Within GGA-PBEsol, a random distribution of Ta on the Al sublattice of aluminium (Fm$\bar{3}$m) (concentration of 2.9 per 100 host sites) is found to have a shortest distance from Ta to the nearest Ta of 2.78 Å, a shortest distance from Ta to the nearest Al of 2.78 Å and a shortest distance from Al to the nearest Al of 2.71 Å.
A random distribution of Ta on the Al sublattice of ruthenium monoaluminide (Pm$\bar{3}$m) (11.8 defects per 100 lattice sites, i.e. 24% of the Al sublattice) was studied in GGA-PBEsol, where its shortest distance from Ta to the nearest Ta equals 3.04 Å, its shortest distance from Ta to the nearest Al equals 2.89 Å, its shortest distance from Ta to the nearest Ru equals 2.54 Å, its shortest distance from Al to the nearest Al equals 2.92 Å, its shortest distance from Al to the nearest Ru equals 2.56 Å and its shortest distance from Ru to the nearest Ru equals 2.91 Å.
Within GGA-PBEsol, a random distribution of Ta on the Cu sublattice of copper (Fm$\bar{3}$m) (concentration of 12.0 per 100 host sites) is found to have a shortest distance from Ta to the nearest Ta of 2.56 Å, a shortest distance from Ta to the nearest Cu of 2.54 Å and a shortest distance from Cu to the nearest Cu of 2.43 Å.